As measured, ZrC (Fm-3m) has a = 4.68 Å (fcc, pyrolytic deposit) and a density of 6.56 g/cm³ (fcc). At the DFT-PBEsol level, rock-salt ZrC shows a lattice constant a of 4.672 Å, a density of 6.725 g/cm³ and a mean distance to the nearest neighbour of 2.336 Å.
According to DFT-PBE, In$_{5}$Sb$_{3}$As$_{2}$ (No. 119) (-1.5% biaxial strain in the (001) plane) has a lattice constant a of 4.516 Å, a lattice constant c of 32.58 Å, a density of 5.445 g/cm³, a mean distance to the nearest neighbour of 2.761 Å, a shortest distance from Sb to its first shell of neighbours of 2.834 Å and a longest distance from Sb to its first shell of neighbours of 2.836 Å.
According to DFT-PBE, Hf$_{2}$Zr$_{2}$NbN$_{5}$ (No. 139) has a lattice constant a of 3.202 Å, a lattice constant c of 22.79 Å, a density of 9.982 g/cm³, a mean distance to the nearest neighbour of 2.245 Å, a shortest distance from Nb to its first shell of neighbours of 2.264 Å and a longest distance from Nb to its first shell of neighbours of 2.275 Å.
According to DFT (r2SCAN), Bi$_{2}$SbTe$_{3}$ (No. 164) has a lattice constant a of 4.755 Å, a lattice constant c of 9.965 Å, a density of 7.850 g/cm³, a mean distance to the nearest neighbour of 3.199 Å, a shortest distance from Sb to its first shell of neighbours of 3.178 Å and a longest distance from Sb to its first shell of neighbours of 3.178 Å.
According to rev-vdW-DF2, Pt3Se4Te2 (P-3m1) has a lattice constant a of 3.888 Å, a lattice constant c of 15.20 Å, a density of 9.654 g/cm³ and a mean distance to the nearest neighbour of 2.596 Å.
At the PBE+D3(BJ) level, Sn$_{2}$S$_{3}$Se (No. 8) shows a lattice constant a of 24.36 Å, a lattice constant b of 3.705 Å, a lattice constant c of 6.415 Å, a density of 4.906 g/cm³ and a mean distance to the nearest neighbour of 2.608 Å.
At the DFT-PBEsol level, PtPdGeSi (No. 31) (+2% uniaxial strain along [001]) shows a lattice constant a of 3.534 Å, a lattice constant b of 5.675 Å, a lattice constant c of 6.170 Å, a density of 10.79 g/cm³, a mean distance to the nearest neighbour of 2.450 Å and a shortest distance from Pd to its first shell of neighbours of 2.480 Å.
According to DFT-PBEsol, Zr$_{5}$CN$_{4}$ (No. 166) (at 6 GPa) has a lattice constant a of 3.218 Å, a lattice constant c of 39.30 Å, a density of 7.408 g/cm³, a mean distance to the nearest neighbour of 2.265 Å, a shortest distance from N to its first shell of neighbours of 2.259 Å and a longest distance from N to its first shell of neighbours of 2.301 Å.
At the DFT (r2SCAN) level, In4P2AsSb (Pmm2) shows a lattice constant a of 4.327 Å, a lattice constant b of 4.328 Å, a lattice constant c of 12.23 Å, a density of 5.206 g/cm³ and a mean distance to the nearest neighbour of 2.627 Å.
Experimentally, Ni (Fm-3m) has a = 3.52 Å (fcc, 298 K) and a density of 8.9 g/cm³ (fcc, 298 K). At the DFT-PBEsol level, Ni shows a lattice constant a of 3.464 Å, a density of 9.383 g/cm³ and a mean distance to the nearest neighbour of 2.449 Å.
According to DFT (LDA), NaTaSO2 (P4/mmm) (-1% biaxial strain in the (110) plane) has a lattice constant a of 3.892 Å, a lattice constant c of 4.864 Å, a density of 6.042 g/cm³, a mean distance to the nearest neighbour of 2.200 Å, a shortest distance from Na to its first shell of neighbours of 2.729 Å and a longest distance from Na to its first shell of neighbours of 2.775 Å.
At the DFT (r2SCAN) level, Co$_{4}$GeSi$_{3}$ (No. 146) (-0.75% biaxial strain in the (0001) plane) shows a lattice constant a of 6.207 Å, a lattice constant c of 7.759 Å, a density of 7.555 g/cm³, a mean distance to the nearest neighbour of 2.303 Å, a shortest distance from Ge to its first shell of neighbours of 2.353 Å and a longest distance from Ge to its first shell of neighbours of 2.743 Å.